- KPbF3 (space group Pmmn): rev-vdW-DF2 (remark: doubtful) conduction-band effective mass 0.82 m_0